First-principles data

Compound; Space group; Case; experiment; Functional; Remark; Result
GaP; No. 107; -; GaP (phase not stated): band gap 2.32 eV (77 K); HSE06 hybrid DFT; -; calculated band gap E_g 0.00 eV
Mo6SiAs; No. 200; -; -; r2SCAN-L; -; ΔH_f -0.13 eV atom⁻¹
SnSiGe2; No. 160; -; -; HSE06 hybrid DFT; doubtful; calculated band gap E_g 0.24 eV
CaNi3ZnAl; P2/m; -1.5% uniaxial strain along [100]; -; DFT (PBEsol); -; "DOS near E_F (about ±0.2 eV) 0.562 states/eV per atom; strain energy E_s 1.484 meV/atom; σ (uniaxial, tension positive) -2.195 GPa"
Au3InBi2; I4/mmm; -; -; DFT (PBEsol); -; calculated band gap E_g 0.00 eV
Mg4Ga4PN3; I4mm; -; -; PET-OMAD-S (machine-learned potential); doubtful: the cell and its end members may not have kept one structure; ΔE_mix vs. P4/nmm MgGaN and P4/nmm MgGaP 102.5 meV/atom
MgHgZnCdTe4; Cm; -; -; PET-OMat-S (machine-learned potential); -; "speed of sound (shear waves, polycrystal) 1.620 km/s; elastic Debye temperature θ_D 166.3 K"
IrLiS2; No. 164; -; -; DFT (PBEsol); -; "elastic modulus C13 38.78 GPa; elastic modulus C33 89.05 GPa; elastic modulus C44 31.67 GPa; ν (Hill average) 0.261; polycrystalline longitudinal elastic wave velocity v_l 4.481 km/s; speed of sound (shear waves, polycrystal) 2.548 km/s"
ZrMo2O8; Pmn21; +1.6% biaxial strain in the (001) plane, other dimensions held; -; DFT (PBEsol); without LO-TO splitting; highest phonon wavenumber at q = 0 (without LO–TO splitting) 997 cm⁻¹
AgCoTe4; No. 10; 1 GPa; -; BLYP; -; calculated band gap E_g 0.00 eV
Ga4InSb5; No. 160; -; -; PBE0; -; average volume per atom 30.0 A^3/atom
MgCu2SnTe4; I-42m; -; -; PET-OMat-S (machine-learned potential); -; ΔH_f -0.32 eV atom⁻¹